{"formula": "C2H6NaO3PSe", "sg": "P2_1/c, monoclinic", "xc": "HSE", "computed monolayer energy gap [eV]": 4.86}